Computed values

Compound	Case	Theory	Remark	Maximum cross-section σ_max of the 1st of 2 O K-edge absorption peaks [Mb]	O K-edge XANES peak height (absolute cross section, 2nd of 2 peaks) [Mb]
low-density amorphous InGaZnO4 (5.24 g/cm³)	O atom (neighbours Ga at 1.89 Å (which has 4 O), Ga at 2.00 Å (3 O), In at 2.16 Å (5 O); 2.86 Å from the defect) at an O vacancy (charge 0; the missing O was bonded to 1 Ga and 2 Zn; nearest metals Ga at 1.4 Å, Zn at 1.6 Å, Zn at 2.4 Å, Zn at 3.2 Å and In at 3.5 Å), 1 eV broadening, energy scale calibrated to ZnO's measured peak	LAK with a full core hole on r2SCAN geometries	not checked against measurements; a learned potential made the glass	1.09	0.69